{"compound": "BaSr2Zn", "space_group": "P4mm", "system": "neutral Zn vacancy, 32-atom cell", "method": "r2SCAN meta-GGA", "average outward displacement of the defect's nearest neighbors [angstrom]": 0.063, "largest atomic shift in the host crystal [angstrom]": 0.068}
{"compound": "monoclinic In4GaAs3Sb2", "space_group": "Cm", "system": "(010) facet, 8.7 Å thin film", "method": "N12-SX", "electron affinity [eV]": 3.43}
{"compound": "Zr4GeC2S", "space_group": "P-6m2", "system": "(11-20) surface, 6.7 Å film", "method": "HSE06 hybrid DFT", "remark": "doubtful: it includes the strain energy of another functional's geometry", "surface energy σ [J m-2]": 2.23}
{"compound": "monoclinic Au7Ag5", "space_group": "C2/m", "system": "(010) facet, 8.6 Å thin film", "method": "BEEF-vdW", "remark": "doubtful: it includes the strain energy of another functional's geometry", "surface energy σ [J m-2]": 0.92}
{"compound": "monoclinic Sc5As4Se", "space_group": "C2/m", "system": "point defect Sb_As (site 2 of 2), substitution level 1/12", "method": "AM05", "electronic DOS in a window of about ±0.4 eV centered on the Fermi energy [states/eV per atom]": 0.244}
{"compound": "tetragonal Ti4Ta3VN4", "space_group": "I4mm", "method": "SevenNet-0 (machine-learned potential)", "bulk elastic modulus [GPa]": 241}
{"compound": "GeBi2S2Te2", "space_group": "R3m", "system": "sheet, 1 layer", "method": "r2SCAN+rVV10", "remark": "doubtful", "VBM depth below vacuum [eV]": 4.91}
{"compound": "monoclinic Bi3SbSTe5", "space_group": "Cm", "system": "neutral point defect Bi_Te (site 2 of 5), relative to the pure elements, supercell of 30 atoms", "method": "HSE06+D3(BJ)", "remark": "doubtful: it includes the strain energy of another functional's geometry", "defect formation energy [eV]": 1.61}